Q: What does r2SCAN give for a Zn atom (bonded to 4 O; 2.72 Å from the defect) at an O vacancy holding one H (charge -1; as H on metal; the missing O was bonded to 1 In, 1 Ga and 2 Zn; nearest metals Ga at 1.2 Å, Ga at 1.7 Å, Ga at 2.8 Å, Zn at 3.0 Å and In at 3.3 Å) in InGaZnO4 quenched into the amorphous state at 3 K ps⁻¹ (remark: not checked against measurements; a learned potential made the glass; it may ionize in a larger cell; metals trap two of the electrons, and in HSE06 such forms are almost never as stable as charge +1; without the cell's charged background, about 0.2 eV higher per unit of positive charge; with the core hole its sign may differ)?
A: The initial-state contribution to the Zn 1s binding energy shift from the average over Zn atoms in the defect-free film is 0.36 eV and the initial-state Zn 1s core-level shift (CLS) from the same atom's binding energy in the pristine structure is 0.14 eV.